Simulation summary

[HSE06] HfZrO4 (hafnium zirconate) (Pc), hafnium-site silver, polar orthorhombic phase, Hf and Zr in alternate (001) planes, charge 0, spin 1/2, about C1 symmetry, nucleus: Zr with 7 O at 2.02 to 2.27 Å, 2.1 Å from the atom with the most spin (remark: hardly checked against measurements for such a metal; the isotropic part is numerically unsure by about 3 MHz; the isotropic part lacks core polarization): A(⁹¹Zr) principal value (smallest in magnitude) = 12.5 MHz, intermediate-magnitude principal value of the ⁹¹Zr hyperfine tensor = 13.3 MHz, A(⁹¹Zr) principal value (largest in magnitude) = 14.0 MHz
[HSE06] monoclinic zirconium(IV) oxide (P21/c), oxygen-site fluorine complexed with zirconium-site lanthanum, charge +1, spin 1/2, on the O site with 3 Zr at a mean 2.09 Å, about C1 symmetry, nucleus: Zr with 7 O at 2.02 to 2.37 Å, 2.12 Å from the atom with the most spin (remark: a lower, rearranged state exists; the isotropic part is numerically unsure by about 3 MHz; the isotropic part lacks core polarization): A(⁹¹Zr) principal value (smallest in magnitude) = 14.0 MHz, intermediate-magnitude principal value of the ⁹¹Zr hyperfine tensor = 16.8 MHz, A(⁹¹Zr) principal value (largest in magnitude) = 18.4 MHz